{"compound": "WCo8", "space_group": "I4/mmm, #139", "method": "MACE-MPA-0 (machine-learned potential)", "C44 [GPa]": 153.5, "frequency of the highest optical mode at Γ in the computed cell [cm⁻¹]": 241.9, "ν_VRH": 0.276, "longitudinal acoustic velocity (polycrystalline average) [km/s]": 5.889, "transverse acoustic velocity vT in polycrystalline form [km/s]": 3.276, "Debye temperature from elastic constants [K]": 485.0}
{"compound": "Y2Al3Si2", "space_group": "C2/m, #12", "system": "(001) surface, film 19.3 angstroms in thickness", "method": "LDA", "electronic density of states near the Fermi level (within about 0.2 eV) [states/eV per atom]": 0.429}
{"compound": "TiGe2O6", "space_group": "C222, #21", "method": "rigid-ion Morse (force field)", "remark": "doubtful: the cell and its end members may not have kept one structure", "ΔE_mix vs. P6222 TiO2 and P6222 GeO2 [meV/atom]": 0.886}
{"compound": "Rb2NiF5", "space_group": "P4/mmm, #123", "method": "HSE06", "calculated largest energy gap near the Fermi level [eV]": 2.859, "calculated energy gap between occupied and unoccupied states [eV]": 2.859, "maximum site-projected spin moment [μB]": 0.914}
{"compound": "Hg2Zn3Se3Te2", "space_group": "Cm, #8", "system": "(010) surface, film 8.5 angstroms in thickness", "method": "HSE06", "calculated band gap [eV]": 1.97}
{"compound": "CaYZn4", "space_group": "Immm, #71", "system": "neutral interstitial Y (Y(i)), 24-site supercell, all Δμ = 0 relative to the elemental phases", "method": "GGA-PBEsol", "defect formation enthalpy ΔHf [eV]": 2.09}
{"compound": "TiNiGe", "space_group": "P-62m, #189", "method": "PET-OMat-S (machine-learned potential)", "bulk modulus B0 [GPa]": 153}
{"compound": "PtNiCuAl3", "space_group": "P3m1, #156", "system": "neutral Cu antisite on the Pt site (CuPt), 36-site supercell, all Δμ = 0 relative to the elemental phases", "method": "LDA", "remark": "doubtful: it includes the strain energy of another functional's geometry", "defect formation enthalpy ΔHf [eV]": 1.83}
{"compound": "CsLiMnTe2", "space_group": "I-4m2, #119", "system": "Cu-for-Mn substitution (CuMn), 1/5 substitution", "method": "r²SCAN", "remark": "not the ground state", "calculated largest energy gap near the Fermi level [eV]": 1.383, "calculated energy gap between occupied and unoccupied states [eV]": 0.000}
{"compound": "BaTiO3", "space_group": "C2221", "system": "Ca substituting for Ba (site 1 of 2), 1 in 6", "method": "HSE06", "calculated largest energy gap near the Fermi level [eV]": 3.797, "calculated energy gap between occupied and unoccupied states [eV]": 3.797, "experiment": "BaTiO3 (P4mm): band gap 3.3 eV (n-type)"}
{"compound": "NbMo2", "space_group": "P-3m1, #164", "system": "(10-10) surface, film 11.6 angstroms in thickness", "method": "r²SCAN", "mean NN distance [Å]": 2.670, "vertical distance between the film's topmost and bottommost nuclei [Å]": 10.21, "shortest interatomic distance d_min [Å]": 2.566}
{"compound": "Sc2InAlN4", "space_group": "P4/mmm", "system": "(110) surface, 8.9 Å film", "method": "r²SCAN+D3(BJ)-ATM", "surface energy per unit area [J m-2]": 1.20}